Calculated properties

harmonic transition-state theory on RPBE//rev-vdW-DF2 predicts that the reaction Mo((CH3)3CN)2(N(CH3)2)2* → Mo((CH3)3CN)2(CH3NCH2)(N(CH3)2)* + H* on Si-terminated tetragonal MoSi2(112) precovered with 4.8 Cl per nm² (1.65 nm² cell) (remark: the surface itself rearranges; the layer rearranges into a higher form than its reference, and a lower one may exist; any barrier to entering the layer is left out; may be too fast, as any rise to the separated fragments isn't counted) has a log10 γ (reaction probability per gas-phase collision with the surface, no blocking by the layer, 300 °C) of -63.6.

G0W0@ωB97X-D3(BJ)//ωB97X-D3(BJ) gives gaseous InMeF(dmp) (name: (3-dimethylaminopropyl)fluoro(methyl)indium) (remark: not checked against measurements) a vertical ionization energy from occupied level 14 (counted from the HOMO, degenerate levels as one) of 17.1 eV, a vertical ionization energy from occupied level 15 (counted from the HOMO, degenerate levels as one) of 19.1 eV, a vertical ionization energy from occupied level 16 (counted from the HOMO, degenerate levels as one) of 20.6 eV, a vertical ionization energy from occupied level 17 (counted from the HOMO, degenerate levels as one) of 21.3 eV, a vertical ionization energy from occupied level 18 (counted from the HOMO, degenerate levels as one) of 22.2 eV and a vertical ionization energy from occupied level 19 (counted from the HOMO, degenerate levels as one) of 23.2 eV.

DD-r2SCAN predicts that silicon-site iron in orthorhombic Si₂N₂O (Cmc2₁) (net spin 4 μB at charge 0 and 5 μB at charge -1) has a (0/−) charge transition level above the VBM of 1.74 eV and a (0/−) charge transition level below the CBM of 6.31 eV.

rev-vdW-DF2 gives the band of the symmetric C-H stretch of CH3 bonded to C (2 modes per cell) at the reacting site after the step ZnEt2 → ZnEt* + Et* on bare Ru(0001) (1.0 nm² cell) (remark: not checked against measurements; the product may have lower forms) a per-cell infrared absorption intensity for light polarized normal to the surface of 18 km/mol.

RPBE at r2SCAN's lattice gives yttrium-site calcium neighboring oxygen-site nitrogen in cubic Y₂O₃ (charge +3, C1 symmetry, local vibrational mode: the highest of 3) (remark: its lab check passed, but had no case like this) a mode frequency (harmonic) of 1043 1/cm.

PBE0-D3(BJ)//ωB97X-D3(BJ) gives the entrance-channel complex of the gas-phase abstraction Sb(N(CH₃)₂)3 + OH ⟶ Sb(CH₃NCH₂)(N(CH₃)₂)2 + H₂O (doublet) (remark: not checked against measurements) an enthalpy relative to the separated reactants at 298 K of -150.0 kJ/mol.

r2SCAN+rVV10//rev-vdW-DF2 predicts that the reaction AlH2Cl* → AlHCl* + H* on Al/Cu-terminated θ-CuAl2(101) (remark: this method puts whole depositions too far uphill) has a reaction energy relative to isolated adsorbed species, without coadsorbate interactions of -0.29 eV.

LDA on r2SCAN+rVV10 geometries predicts that a short-circuited Mo(110)/Hf₀.₅Zr₀.₅O₂(001)/Mo(110) capacitor with a polar Pca2_1 film (8 cation planes thick, ordered alloy, bcc Mo strained to fit the film, single domain, polarization counted from cubic fluorite, with Sn in place of all the outermost cations at its top interface, at the top electrode) (remark: the same calculation in r2SCAN+rVV10 missed its lab check; an interface reacted; includes any change in the interface's bonding) has a ferroelectric modulation of the electron barrier height (polarisation away from minus towards the electrode) of 0.58 eV.

PBEsol gives anatase TiO2 with 1 In for Ti and 1 F for O in 16 formula units (lowest arrangement found, stress-free, space group Pmm2, the ideal anatase cell's axes a ≤ b) (remark: not checked against measurements; the cell is polar, so this may be a frozen ferroelectric's response; includes local shifts around the defects) an ionic contribution to the polarization based on formal charges of 2.0 μC cm⁻².

r2SCAN predicts that an unsupported 0.49-nm-thick nanosheet with (0001) faces, made of trigonal Ta₂N (P3̄m1) (3 atomic layers, both faces Ta-terminated and cut 1.26 Å above the next N layer, 300 K, current along [11-20], by projection on atomic spheres) has a relative contribution of atomic layer 1 from the top (tantalum) to the ballistic conductance of 44.6 % and a relative contribution of atomic layer 2 from the top (nitrogen) to the ballistic conductance of 10.7 %.

rev-vdW-DF2 predicts that the reaction Al(CH3CH(CH2)CH3)* → Al* + CH3CH(CH2)CH3* on Al-terminated D023-ZrAl3(110) has a transition-state Al–C bond length for the bond being broken of 2.17 Å, an imaginary frequency of the transition state (magnitude, rigid slab) of 75 1/cm, a net Bader charge on the adsorbate in the activated complex of -0.37 e and a ZPE difference between transition state and initial state of -0.04 eV.

r2SCAN+rVV10 gives diamond(111), with one H on each top C atom, after replacing 13.7 H per nm² by Cl (0.88 nm² cell) (remark: this coverage is unstable against its neighbours, or a lower structure was missed; this method missed its lab check on level shifts) an E_vac(modified) − E_vac(unmodified), each relative to the potential deep in the slab of 3.41 eV.

r2SCAN on r2SCAN+rVV10 geometries gives a surface Al atom (bonded to 4 O, and to Cl of the adsorbate; 1.0 Å below the adsorbate-free surface's top heavy atom) beside intact adsorbed ZrCl4 on pristine am-Al₂O₃ surface (coverage 0.90 per nm²) (remark: one small patch, and a learned potential made the glass; at best metastable, as a reacted form is lower) a ground-state Bader charge of Al of 2.48 e and a net Bader charge of the core-ionized aluminum atom, core-hole charge included of 2.85 e.

dielectric-dependent r2SCAN hybrid on r2SCAN geometries predicts that substitutional Si on the Ga site at the Ga-core 90° Shockley partial in cubic GaSb (F4̄3m) (Burgers vector 1/6⟨112⟩, line along ⟨110⟩, glide plane (111), core structure: glide set, with the double-period reconstruction, one defect per 17.3 Å of line) (remark: the same calculation in r2SCAN missed its lab check in Si; includes the potential of a charged line, which depends on the cell; an electronic state is unsure) has a defect–dislocation interaction energy at defect charge q = +1, with attraction counted as positive of 0.57 eV.

PBEsol gives cubic RhSi (P2₁3) (B20 structure, in shear on (001) along [110], other stresses relaxed) (remark: not checked against measurements) an engineering shear strain at peak shear stress of 21 %.

r2SCAN+rVV10 predicts that initially bare tetragonal SrTiO3(001), SrO-ended, after adsorbing 2.5 HCl per nm² (1.21 nm² cell) has a mean net atomic charge (Bader) before modification, surface O that gains 1 added H neighbors of -1.39 e, a mean net atomic charge (Bader) after modification, surface O with 1 added H neighbors of -1.39 e, a mean length of the intact back bonds to Sr, Ti before the modification (surface O bonded to 1 H of the added atoms) of 2.476 Å and a mean length of the intact back bonds to Sr, Ti after the modification (surface O bonded to 1 H of the added atoms) of 2.615 Å.

one-shot HSE06 on r2SCAN+rVV10 orbitals and geometries gives a free-standing (101) film of 6 cation layers cut from anatase (I41/amd) TiO2 (2×1 cell, bare, doped with 2 Dy for Ti and 1 O vacancy per 39 Å² cell, dopants in the second cation layer) (remark: not checked against measurements; one-shot gaps come out too wide in this compound; the k-mesh can miss a band edge; 4f levels left out) an E_vac − E_CBM at the surface near the dopants of 3.68 eV, an electron affinity Eea of the film face away from the dopants of 4.12 eV and a theoretical bandgap energy (counting any surface states) of 4.27 eV.

HSE06 ΔSCF on r2SCAN+rVV10 geometries gives a surface Ga atom (bonded to 3 N, and to F of the adsorbate; 0.2 Å above the adsorbate-free surface's top heavy atom; one of 3 alike) beside reacted NF3 (split into N2 (with N from the slab, on Ga) and 3 × F (on Ga)) on bare GaN(101̄0) surface (coverage 1.01 per nm²) (remark: its lab check passed, but had no case like this; its calibration, in a metal, may not carry over; other products may be lower) a Ga 2p3/2 binding energy (referenced to the vacuum level of the adsorbate-free surface, calibrated to one measured line) of 1122.43 eV.

r2SCAN+rVV10 on rescaled rev-vdW-DF2 geometries predicts that Sc in place of one Mo atom in the top plane of the Mo(100) surface (remark: the same calculation in rev-vdW-DF2 missed its lab check on pure metals; run without spin, though it may be magnetic) has an energy to replace one molybdenum atom with scandium using the elemental solids as reservoirs of -1.81 eV and a solute segregation energy (zero at the corresponding site 4.6 Å deep, negative where this site is more stable) of -2.31 eV.

DD-PBE0 on r2SCAN geometries predicts that an extra Mn atom in organosilicate glass (SiCOH) with one methyl group to each Si (charge 0, mean over cells) (remark: not checked against measurements; the glass is a bond-switching model; an electronic state is unsure) has a migration barrier over 10 Å from the lowest-energy site of 2.98 eV.

harmonic transition-state theory on optB88-vdW//rev-vdW-DF2 predicts that the reaction HfH(NH)F* → Hf(NH)F* + H* on Hf/N-terminated HfN(100) (remark: the same calculation in rev-vdW-DF2 missed its lab check on barriers) has a lg(k_fwd/s⁻¹) at 200 °C of 4.6, a lg(k_fwd/s⁻¹) at 300 °C of 6.0, a lg(k_fwd/s⁻¹) at 400 °C of 7.0 and a lg(k_rev/s⁻¹) at 300 °C, site-normalised, unit coverages of 9.0.

optB88-vdW//rev-vdW-DF2 gives the SiClF₃/HfSi(210) adsorption system (Si-terminated surface, crystal axes chosen so that b < c < a) (remark: the same calculation in rev-vdW-DF2 missed its lab check on binding energies) a Gibbs adsorption energy within the harmonic approximation at 200 °C and 10 Pa of 0.66 eV, a Gibbs adsorption energy within the harmonic approximation at 300 °C and 10 Pa of 0.89 eV and a Gibbs adsorption energy within the harmonic approximation at 400 °C and 10 Pa of 1.13 eV.

r2SCAN+rVV10 gives 6L MoS₂ with AbA/CaC/BcB/CaC/AbA/BcB stacking (sites lettered from the bottom, anions in capitals) (remark: not checked against measurements) an interlayer binding energy per interface of 22.18 meV Å⁻².

PBE0-D3(BJ)/SMD//B3LYP-D4 with no outer waters predicts that the aqueous conversion of [TiCl2(OH)3(H2O)]²⁻ (distorted octahedral, doublet) to [TiCl2(OH)3]²⁻ (trigonal bipyramidal, doublet) (balanced by liquid water) (remark: not checked against measurements) has a change in standard Gibbs free energy at 25 °C of -15.0 kJ/mol.

HSE06 gives Si on As's site next to a vacancy of As in zinc-blende GaAs (F-43m) (net spin 1 μB at charge -1 and 0 μB at charge -2, in a metastable form at charge -1) (remark: one charge is never the lowest (negative U); the pair isn't bound at some charges) a (−/2−) charge transition level above the VBM of 0.94 eV and a (−/2−) charge transition level below the CBM of 0.41 eV.

HSE06 predicts that a near-interface P–H complex (P on the Si site) in Si₄O₅N₂/Si(001) (3.5 Å into the Si from interface 1) (remark: one site in one model; this method missed its lab check) has an isotropic P3̄1 hyperfine parameter of the atom with the largest spin population, charge +1 of 428.2 MHz.

B3LYP-D4/C-PCM gives the second TS in the Ge-Si bond-breaking reaction of the SiGe model cluster Ge(SiH₃)(OH)₂-SiH₃ with OH⁻(aq) (no further explicit waters, etchant at 1 mol/L, associative path; at this point: Ge-Si breaks) a distance between the central Ge and the leaving Si of 3.669 Å and a modulus of the imaginary frequency ωi of 45 1/cm.

r2SCAN+rVV10 gives a shorted capacitor of tetragonal (P42/nmc) Hf0.5Zr0.5O2 (100) between RuAl(110) electrodes (8 cation planes thick, ordered alloy, clamped to the polar phase's lattice, pseudocubic indices, fourfold axis in the plane along the polar phase's long axis, CsCl-type RuAl strained to fit the film, abrupt single-domain model, at the narrower of its two interfaces) (remark: not checked against measurements) an interfacial Zr–Al contact density (Zr in the film, Al in the electrode) of 6.3 per nm², a smallest interatomic separation between film-side Zr and electrode-side Al of 2.94 Å, a mean interfacial bond length between film Zr and electrode Al of 3.09 Å, an interfacial Hf–Al contact density (Hf in the film, Al in the electrode) of 6.3 per nm², a smallest interatomic separation between film-side Hf and electrode-side Al of 3.02 Å and a mean interfacial bond length between film Hf and electrode Al of 3.23 Å.

ωB97M-V/C-PCM//B3LYP-D4 gives Si–N bond cleavage in the silicon nitride cluster model Si(NH₂)₂(OH)-N(SiH₃)₂ by HF with HCl in aqueous solution (3 further explicit waters, etchant at 1 mol/L, its parts already together, associative path) (remark: this method missed its lab check; probably overstates the barrier, as another protonated group would leave first; ωB97M-V's Si-N barriers are far below those from measured etch rates) an overall free-energy barrier ΔG‡ (25 °C, largest climb from the reactants or any earlier minimum) of 60.9 kJ/mol and a log10 of the Eyring rate constant per bond (s⁻¹) at 25 °C and 1 M preassociated etchant of 2.1.

RPBE + Boltzmann transport gives LuAlSi (Cmcm) (remark: the same calculation in r2SCAN missed its lab check) an EMFP at 295 K, ∥ a (ρλ product / phonon-limited resistivity) of 10.8 nm, an EMFP at 295 K, ∥ b (ρλ product / phonon-limited resistivity) of 10.6 nm, a phonon-limited electron mean free path at 295 K along the c axis, calculated as ρλ divided by the phonon-limited resistivity of 13.8 nm, an a-axis electron mean free path at 295 K (current-weighted average) of 12.3 nm, a current-weighted electron mean free path along the b axis at 295 K of 11.2 nm and a λe along c (current-weighted, T = 295 K) of 16.0 nm.

r2SCAN predicts that Ta at the Rh Σ3 (111)[11̄0] symmetric tilt GB (fcc) (one solute atom per 0.75 nm²) (remark: not checked against measurements; the host has moments that may be an artifact) has a solute segregation energy at the fracture surface, lowest-energy site of both surfaces, relative to a substitutional site in bulk Rh (negative means attraction to the surface) of -0.41 eV.

RPBE//rev-vdW-DF2 predicts that H2 adsorbed on Si-terminated TaSi2(10-12) precovered with 11.8 Si per nm² (1.53 nm² cell) (remark: the same calculation in rev-vdW-DF2 missed its lab check on clean surfaces) has an adsorbate binding energy (negative = attractive) of 0.03 eV and an adsorption energy difference from the bare surface (positive if weaker) of 0.02 eV.